First-principles data

Crystal, Symmetry, System, Method, Remark, Result
NbNiGe, I4/mmm, -, HSE06, -, density of states within about 0.2 eV of the Fermi level 0.519 states/eV per atom
BaSnBi2, Cmcm, "(010) facet, 12.3 Å film", HSE06, -, density of states within about 0.2 eV of the Fermi level 0.273 states/eV per atom
SrCo2PAs, I4mm, "(100) facet, 5.7 Å film", rMS-RPBEl, -, density of states within about 0.2 eV of the Fermi level 0.540 states/eV per atom; spin polarisation near the Fermi level -43.70 %; largest spin moment on one atom 0.853 μB
In3Se, R-3m, -, LDA, -, density of states within about 0.2 eV of the Fermi level 0.394 states/eV per atom; mean Fermi velocity 9.020 10⁵ m/s
SrY4In5, P4/mmm, "(101) facet, 11.1 Å film", r2SCAN, doubtful, density of states within about 0.2 eV of the Fermi level 0.744 states/eV per atom
VSnPtS6, Cm, "sheet, 2 layers", rVV10, -, density of states within about 0.2 eV of the Fermi level 0.322 states/eV per atom; spin polarisation near the Fermi level 98.76 %; largest spin moment on one atom 1.036 μB
Ni3Te2Se4, C2/m, "(110) facet, 3.6 Å film", LDA, "doubtful: the average over energy may be far from the value at the Fermi level itself, and can even change the other way", density of states within about 0.2 eV of the Fermi level 0.586 states/eV per atom
ScRh3, Pm-3m, "(111) surface, 4.5 Å film", HSE06, -, density of states within about 0.2 eV of the Fermi level 0.985 states/eV per atom
SrRh2Zn, R-3m, -, r2SCAN, -, density of states within about 0.2 eV of the Fermi level 0.682 states/eV per atom; mean Fermi velocity 2.484 10⁵ m/s
Mn3C2, R-3c, -, MS0, -, density of states within about 0.2 eV of the Fermi level 0.267 states/eV per atom; spin polarisation near the Fermi level -26.93 %; largest spin moment on one atom 2.429 μB
GeSiC, Cm, "(010) surface, 5.0 Å film", HSE06, -, density of states within about 0.2 eV of the Fermi level 0.267 states/eV per atom
ZrIr2In, I4/mmm, "(100) facet, 6.4 Å film", vdW-DF-C09, -, density of states within about 0.2 eV of the Fermi level 0.853 states/eV per atom